rev-vdW-DF2//r2SCAN+rVV10 run on pyrrole adsorbed on bare Si(100), with buckled dimers (p(2×2)), non-dissociative adsorption, θ = 0.85 nm⁻² (remark: the same calculation in r2SCAN+rVV10 missed its lab check) finished: adsorption energy (negative if bound) = -1.56 eV
r2SCAN on r2SCAN+rVV10 geometries run on amorphous Al2SiO5, one H2O molecule, at one cell's lowest site, centred 1.87 Å from the nearest atom of the undisturbed glass, closest contact H to O 1.39 Å (remark: not checked against measurements; a learned potential made the glass; for the intact gas, which may also react with the glass) finished: solution energy (from the free gas, negative if bound) = -1.27 eV
B3LYP-D4/C-PCM with no outer waters run on aqueous [MnF(H2O)5]⁺, octahedral, sextet finished: highest harmonic wavenumber = 3834 cm-1
RPBE//rev-vdW-DF2 run on cleavage of chain-like *C6 into 2 *CCC on the Al-terminated (110) facet of Al3Ti, chain-C6: a chain of bare carbon atoms (remark: the surface itself rearranges) finished: activation barrier from the adsorbed reactant = 0.34 eV
optB88-vdW//r2SCAN+rVV10 run on clean tungsten (110) surface, reaction HfCp(NMe2)3 → C11H22HfN3* + H* (by C-H scission; HfCp(NMe2)3 = (cyclopentadienyl)tris(dimethylamido)hafnium) at a full inhibitor layer of butanethiol (bound by BuSH → C4H9* + S* + ½ H2; 2.7 per nm²), less one molecule per cell,, surface cell area 1.48 nm² (remark: not checked against measurements; an unconfirmed saddle) finished: transition-state energy (relative to the separated reactants) = -0.94 eV, activation barrier (from the adsorbed state) = 0.34 eV, shift of the transition-state energy by the inhibitor (inhibited less uninhibited surface, each at its best site) = 1.58 eV
rev-vdW-DF2//r2SCAN+rVV10 run on clean copper (111) surface, reaction RuCpEt(CO)2 → Ru(C5H5)(CO)2* + Et* (RuCpEt(CO)2 = dicarbonyl(cyclopentadienyl)(ethyl)ruthenium), surface cell area 0.88 nm² (remark: r2SCAN+rVV10 missed its lab check on barriers; a lower path may exist; the saddle may be that of another motion) finished: activation barrier (from the adsorbed state) = 0.98 eV, transition-state energy (relative to the separated reactants) = 0.36 eV
r2SCAN+rVV10 run on (0001) surface of α-Al2O3 with 7.3 HF per nm² adsorbed on the clean surface, 1.37 nm² supercell (remark: a rebuilt layer, which a real surface needn't reach) finished: number of broken back bonds in the cell = 7
r2SCAN+rVV10 run on Cu(110)/wz-AlN(0001)/Cu(110) heterostructure under short-circuit conditions, 8 cation planes thick, fcc Cu strained to fit the film, abrupt single-domain model, at the interface that the polarization points away from (remark: not checked against measurements) finished: areal density of contacts from the film's N to the electrode's Cu = 13.2 per nm², shortest length of contacts from the film's N to the electrode's Cu = 1.92 Å, mean length of contacts from the film's N to the electrode's Cu = 2.03 Å, areal density of contacts from the film's Al to the electrode's Cu = 19.2 per nm², shortest length of contacts from the film's Al to the electrode's Cu = 2.54 Å, mean length of contacts from the film's Al to the electrode's Cu = 2.81 Å
r2SCAN run on O on N's site in a stack of amorphous HfO2 between TiN(111) electrodes with 5.2 more O per nm², 1.1 Å inside the electrode from interface 1, at a site bonded to 6 Ti, 8.6×10¹³ per cm² (remark: one site in one model) finished: length of the O atom's shortest bond, to Ti = 2.08 Å, Bader charge of the O atom = -1.49 e
harmonic transition-state theory on optB88-vdW//rev-vdW-DF2 run on the reaction RhCl(PF3)2* + Si* → Rh(PF3)2* + SiCl* on Rh(211) (remark: the same calculation in rev-vdW-DF2 missed its lab check on barriers; a bond is so stretched that an adsorbate may be little more than its pieces; the barrier may be far too high, as the path may not begin at the reactant's lowest pose; only an estimate, as no saddle converged; further bonds break past the saddle) finished: log10 of the forward rate constant in s⁻¹ (200 °C, per site at unit coverages) = 0.4, log10 of the forward rate constant in s⁻¹ (300 °C, per site at unit coverages) = 2.5, log10 of the forward rate constant in s⁻¹ (400 °C, per site at unit coverages) = 4.0
r2SCAN-D4//ωB97X-D3(BJ) run on gas-phase dissociative electron attachment e⁻ + Mo(tBu)Cl5 → MoCl5 + tBu⁻ (remark: not checked against measurements; the neutral has a lower form) finished: thermochemical threshold energy at 0 K = 0.37 eV
scalar-relativistic CCSD(T) run on pair of neutral Sn and W atoms in vacuum, zero of energy at infinitely separated atoms, lowest electronic state obtained (remark: not checked against measurements; lacks spin-orbit coupling, which matters here) finished: interaction energy (1.1 Å apart) = 183.0 eV, interaction energy (1.2 Å apart) = 120.4 eV, interaction energy (1.3 Å apart) = 79.43 eV, interaction energy (1.4 Å apart) = 52.29 eV, interaction energy (1.5 Å apart) = 34.10 eV, interaction energy (1.6 Å apart) = 22.01 eV